DFT results

With r2SCAN+rVV10, we obtain for HCOOH/fluorinated m-HfO2(-111) (18.3 F nm⁻²) (undissociated, 0.76 molecules/nm²) (remark: the surface is metastable, as it has a lower form; a bond of the surface opens) a deformation energy of the surface of 0.75 eV, a deformation energy of the adsorbate of 0.16 eV, an interaction energy of the deformed adsorbate and surface of -2.20 eV, a nonlocal dispersion term of the adsorption energy of -0.25 eV, a zero-point energy change on adsorption of 0.07 eV and a highest harmonic wavenumber of the adsorbate of 3128 cm-1.
Calculations on clean p(2×2) Si(100) with tilted (buckled) surface dimers and adsorbed SO2 (undissociated, 0.85 molecules/nm²) with r2SCAN+rVV10 yield a deformation energy of the surface of 0.37 eV, a deformation energy of the adsorbate of 2.22 eV, an interaction energy of the deformed adsorbate and surface of -5.44 eV, a nonlocal dispersion term of the adsorption energy of -0.18 eV, a zero-point energy change on adsorption of 0.03 eV and a highest harmonic wavenumber of the adsorbate of 768 cm-1.
With r2SCAN+rVV10, we obtain for Hf(OEt)4 adsorbed on amorphous SiO2 with 4.1 OH per nm² (coverage 0.34 per nm², intact) (remark: one small patch, and a learned potential made the glass; the surface is metastable, as it has a lower form; at best metastable, as a reacted form is lower in r2SCAN+rVV10) a deformation energy of the surface of 0.41 eV, a deformation energy of the adsorbate of 0.43 eV, an interaction energy of the deformed adsorbate and surface of -2.36 eV and a nonlocal dispersion term of the adsorption energy of -0.55 eV.
With r2SCAN+rVV10, we obtain for SiH3(NiPr2) adsorption on Ge(100)-2×1 with a single Cl on each atom of every dimer (undissociated, 0.78 molecules/nm²) (remark: at best metastable, as a reacted form is lower in r2SCAN+rVV10) a deformation energy of the surface of 0.00 eV, a deformation energy of the adsorbate of 0.01 eV, an interaction energy of the deformed adsorbate and surface of -0.43 eV and a nonlocal dispersion term of the adsorption energy of -0.32 eV.
Calculations on InCl3 adsorbed on fluorinated α-Al2O3(0001), with 15.3 bridging F per nm² (coverage 0.73 per nm², intact) with r2SCAN+rVV10 yield a deformation energy of the surface of 0.03 eV, a deformation energy of the adsorbate of 0.03 eV, an interaction energy of the deformed adsorbate and surface of -0.55 eV, a nonlocal dispersion term of the adsorption energy of -0.31 eV, a zero-point energy change on adsorption of 0.01 eV and a highest harmonic wavenumber of the adsorbate of 384 cm-1.
Calculations on GaMe3 adsorbed on β-Si3N4(0001) with 6.0 OH and 6.0 NH per nm² (coverage 0.67 per nm², intact) with r2SCAN+rVV10 (remark: the surface is metastable, as it has a lower form) yield a deformation energy of the surface of 0.18 eV, a deformation energy of the adsorbate of 0.10 eV, an interaction energy of the deformed adsorbate and surface of -1.07 eV and a nonlocal dispersion term of the adsorption energy of -0.32 eV.
Calculations on BMe3 adsorbed on bare anatase TiO2(101) (undissociated, 0.86 molecules/nm²) with r2SCAN+rVV10 yield a deformation energy of the surface of 0.04 eV, a deformation energy of the adsorbate of 0.04 eV, an interaction energy of the deformed adsorbate and surface of -0.72 eV and a nonlocal dispersion term of the adsorption energy of -0.33 eV.
With r2SCAN+rVV10, we obtain for the clean (0001) surface of cobalt with adsorbed N,N-dimethyltrimethylsilylamine (undissociated, 1.19 molecules/nm²) a deformation energy of the surface of 0.29 eV, a deformation energy of the adsorbate of 0.25 eV, an interaction energy of the deformed adsorbate and surface of -1.60 eV and a nonlocal dispersion term of the adsorption energy of -0.66 eV.
Calculations on NMe3 adsorbed on TiN(111), with a full layer of O in the places of the next N (undissociated, 1.08 molecules/nm²) with r2SCAN+rVV10 (remark: an idealized termination; a bond of the surface opens) yield a deformation energy of the surface of 1.32 eV, a deformation energy of the adsorbate of 0.06 eV, an interaction energy of the deformed adsorbate and surface of -2.57 eV and a nonlocal dispersion term of the adsorption energy of -0.30 eV.
Calculations on Bi(NMe2)3 adsorbed on bare Cu(111) (coverage 0.67 per nm², intact) with r2SCAN+rVV10 (remark: partly dissociated, with a bond stretched by over 18%; at best metastable, as a reacted form is lower in r2SCAN+rVV10) yield a deformation energy of the surface of 0.26 eV, a deformation energy of the adsorbate of 2.60 eV, an interaction energy of the deformed adsorbate and surface of -5.31 eV and a nonlocal dispersion term of the adsorption energy of -1.00 eV.
Calculations on MgCp2 adsorbed on Ru(0001), with a quarter layer of O in hcp hollows (2×2) (coverage 0.99 per nm², intact) with r2SCAN+rVV10 (remark: partly dissociated, with a bond stretched by over 18%) yield a deformation energy of the surface of 0.22 eV, a deformation energy of the adsorbate of 2.22 eV, an interaction energy of the deformed adsorbate and surface of -4.39 eV and a nonlocal dispersion term of the adsorption energy of -0.95 eV.